Calculated properties

amorphous SiO2 with 4.1 OH per nm², reaction O-H* + O-Ta(NtBu)(NMe2)2* → (O)2Ta(NtBu)(NMe2)* + HNMe2 (later ligand exchange; following O-H* + Ta(NtBu)(NMe2)3 → O-Ta(NtBu)(NMe2)2* + HNMe2; the grafted Ta is bonded to one O of the surface), 1.45 nm² cell by r2SCAN+rVV10 (remark: one patch of a glass that a learned potential made) -> saddle-point distance R(H···N) of the bond formed in the reaction 1.13 angstrom, saddle-point distance R(Ta···O) of the bond formed in the reaction 3.25 angstrom, saddle-point distance R(O···H) of the bond broken in the reaction 1.38 angstrom, saddle-point distance R(Ta···N) of the bond broken in the reaction 2.14 angstrom